- a-GaZnO (Ga:Zn = 5:1), Ga atom (bonded to 4 O; 2.15 Å from the defect) at an O vacancy (charge 0; the missing O was bonded to 3 Ga; nearest metals Ga at 1.5 Å, Ga at 1.6 Å, Ga at 2.1 Å, Ga at 3.6 Å and Ga at 3.7 Å): r2SCAN meta-GGA (remark: such values missed their lab check; a learned potential made the glass) ⁷¹Ga quadrupole coupling constant (C_Q) 39.1 MHz, quadrupolar asymmetry parameter η_Q 0.32
- amorphous Ga-Zn oxide (Ga:Zn = 1:1), Ga atom (bonded to 4 O; 3.63 Å from the defect) at an O vacancy holding two H (charge 0; as two H on metals; the missing O was bonded to 2 Ga and 1 Zn; nearest metals Ga at 1.7 Å, Ga at 2.9 Å, Ga at 3.1 Å, Zn at 3.6 Å and Ga at 3.7 Å): r2SCAN meta-GGA (remark: such values missed their lab check; a learned potential made the glass; includes a lasting rearrangement of the glass) ⁷¹Ga quadrupole coupling constant (C_Q) 8.6 MHz, quadrupolar asymmetry parameter η_Q 0.33
- amorphous form of Ga₂O₃, Ga atom (bonded to 4 O; 3.55 Å from the defect) at interstitial H (charge -1; as H on metal; nearest metals Ga at 1.6 Å, Ga at 2.0 Å, Ga at 3.1 Å, Ga at 3.6 Å and Ga at 3.6 Å): HSE06 on r2SCAN geometries (remark: such values missed their lab check; a learned potential made the glass; usually not the lowest form at this charge; the sign means little, as η is near 1) ⁷¹Ga quadrupole coupling constant (C_Q) -23.5 MHz
- melt-quenched amorphous InGaZnO₄ (quench rate 3 K/ps), Ga atom (bonded to 4 O; 3.54 Å from the defect) at an O vacancy holding one H (charge +1; as H on metal; the missing O was bonded to 1 In, 1 Ga and 1 Zn; nearest metals Ga at 1.9 Å, Zn at 1.9 Å, In at 2.2 Å, Ga at 3.5 Å and Ga at 3.5 Å): r2SCAN meta-GGA (remark: such values missed their lab check; a learned potential made the glass) ⁷¹Ga quadrupole coupling constant (C_Q) 14.4 MHz, quadrupolar asymmetry parameter η_Q 0.26
- amorphous oxide with a metal composition of In:Ga:Zn = 1:1:4, Ga atom (bonded to 4 O; 3.13 Å from the defect) at an O vacancy with one H 3.8 Å away (charge -1; as H on metal; the missing O was bonded to 1 In, 1 Ga and 2 Zn; the metals nearest to the vacant site are Zn at 1.6 Å, In at 1.6 Å, Zn at 2.1 Å, Zn at 2.4 Å and Ga at 2.9 Å): LAK on r2SCAN geometries (remark: such values missed their lab check; a learned potential made the glass; it may ionize in a larger cell; metals trap two of the electrons, and in HSE06 such forms are almost never as stable as charge +1) ⁷¹Ga quadrupole coupling constant (C_Q) 7.8 MHz
- amorphous oxide with a metal composition of In:Ga:Zn = 1:4:1, Ga atom (bonded to 4 O; 3.51 Å from the defect) at an O vacancy (charge 0; the missing O was bonded to 3 Ga; nearest metals Ga at 1.5 Å, Ga at 1.7 Å, Ga at 2.5 Å, Ga at 3.3 Å and Ga at 3.5 Å): r2SCAN meta-GGA (remark: such values missed their lab check; a learned potential made the glass) ⁷¹Ga quadrupole coupling constant (C_Q) 21.5 MHz, quadrupolar asymmetry parameter η_Q 0.23
- a-InGaO (In:Ga = 3:1), Ga atom (with a share of the trapped electrons; neighbours O at 1.85, 1.90 and 1.92 Å; nearest metal Ga at 3.06 Å; 1.7 Å from the defect) at an O vacancy (charge 0; the missing O was bonded to 2 In and 2 Ga; nearest metals Ga at 1.7 Å, In at 2.3 Å, Ga at 2.4 Å, In at 2.5 Å and Ga at 3.5 Å): LAK on r2SCAN geometries (remark: such values missed their lab check; a learned potential made the glass; the structure isn't a minimum in HSE06; it may ionize in a larger cell) ⁷¹Ga quadrupole coupling constant (C_Q) 11.5 MHz, quadrupolar asymmetry parameter η_Q 0.17
- amorphous oxide with a metal composition of In:Ga:Zn = 1:2:1, Ga atom (bonded to 5 O; 3.01 Å from the defect) at an O vacancy with one H 2.3 Å away (charge -1; as H on metal; the missing O was bonded to 1 In, 2 Ga and 1 Zn; the metals nearest to the vacant site are Ga at 1.6 Å, In at 1.7 Å, Ga at 2.5 Å, Zn at 2.6 Å and In at 3.7 Å): HSE06 on r2SCAN geometries (remark: such values missed their lab check; a learned potential made the glass; metals trap two of the electrons, and in HSE06 such forms are almost never as stable as charge +1) ⁷¹Ga quadrupole coupling constant (C_Q) -13.4 MHz
- amorphous In-Ga-Zn oxide (In:Ga:Zn = 2:1:2), Ga atom (bonded to 4 O at 1.81 to 1.86 Å), defect-free, quenched sample 5: LAK on r2SCAN geometries (remark: such values missed their lab check; a learned potential made the glass) ⁷¹Ga quadrupole coupling constant (C_Q) -11.2 MHz
- a-GaZnO (Ga:Zn = 1:2), Ga atom (bonded to 4 O; 3.53 Å from the defect) at interstitial H (charge -1; as H on metal; nearest metals Zn at 1.7 Å, Ga at 1.7 Å, Zn at 2.7 Å, Zn at 3.0 Å and Zn at 3.1 Å): HSE06 on r2SCAN geometries (remark: such values missed their lab check; a learned potential made the glass; usually not the lowest form at this charge) ⁷¹Ga quadrupole coupling constant (C_Q) 5.0 MHz
- amorphous oxide with a metal composition of In:Ga:Zn = 3:2:1, Ga atom (bonded to 5 O; 3.87 Å from the defect) at an O vacancy holding two H (charge 0; as two H on metals; the missing O was bonded to 2 In and 2 Ga; nearest metals Ga at 1.6 Å, Ga at 1.9 Å, In at 2.9 Å, In at 3.4 Å and In at 3.5 Å): LAK on r2SCAN geometries (remark: such values missed their lab check; a learned potential made the glass; includes a lasting rearrangement of the glass) ⁷¹Ga quadrupole coupling constant (C_Q) -17.9 MHz
- a-GaZnO (Ga:Zn = 2:1), Ga atom (bonded to 4 O; 2.49 Å from the defect) at interstitial H (charge +1; as a hydroxyl; nearest metals Ga at 2.3 Å, Ga at 2.5 Å, Ga at 2.5 Å, Ga at 2.7 Å and Zn at 2.8 Å): LAK on r2SCAN geometries (remark: such values missed their lab check; a learned potential made the glass; includes a lasting rearrangement of the glass) ⁷¹Ga quadrupole coupling constant (C_Q) 6.6 MHz
- amorphous In-Ga-Zn oxide (In:Ga:Zn = 1:3:6), Ga atom (bonded to 4 O; 3.97 Å from the defect) at an O vacancy with one H 2.9 Å away (charge -1; as H on metal; the missing O was bonded to 1 Ga and 2 Zn; the metals nearest to the vacant site are Ga at 1.5 Å, Zn at 1.7 Å, Zn at 1.8 Å, Zn at 2.7 Å and Ga at 3.3 Å): LAK on r2SCAN geometries (remark: such values missed their lab check; a learned potential made the glass; metals trap two of the electrons, and in HSE06 such forms are almost never as stable as charge +1) ⁷¹Ga quadrupole coupling constant (C_Q) -16.9 MHz
- a-InGaO (In:Ga = 1:2), Ga atom (bonded to 4 O; 3.56 Å from the defect) at interstitial H (charge -1; as H on metal; nearest metals Ga at 1.5 Å, In at 2.7 Å, Ga at 2.8 Å, Ga at 3.5 Å and Ga at 3.6 Å): r2SCAN meta-GGA (remark: such values missed their lab check; a learned potential made the glass; usually not the lowest form at this charge; includes a lasting rearrangement of the glass) ⁷¹Ga quadrupole coupling constant (C_Q) 18.6 MHz, quadrupolar asymmetry parameter η_Q 0.71
- a-InGaO (In:Ga = 1:5), Ga atom (bonded to 4 O at 1.79 to 1.91 Å) (the higher in coupling of 2 such), defect-free, quenched sample 4: LAK on r2SCAN geometries (remark: such values missed their lab check; a learned potential made the glass) ⁷¹Ga quadrupole coupling constant (C_Q) 28.0 MHz
- amorphous oxide with a metal composition of In:Ga:Zn = 10:1:1, Ga atom (with a share of the trapped electrons; neighbours O at 1.89, 1.94, 1.98 and 2.06 Å; nearest metal In at 2.71 Å; 2.72 Å from the defect) at an O vacancy holding one H (charge -1; as H on metal; the missing O was bonded to 4 In; nearest metals In at 2.0 Å, In at 2.5 Å, In at 2.5 Å, Ga at 2.7 Å and In at 3.2 Å): HSE06 on r2SCAN geometries (remark: such values missed their lab check; a learned potential made the glass; it may ionize in a larger cell; metals trap two of the electrons, and in HSE06 such forms are almost never as stable as charge +1; includes a lasting rearrangement of the glass) ⁷¹Ga quadrupole coupling constant (C_Q) 15.2 MHz, quadrupolar asymmetry parameter η_Q 0.37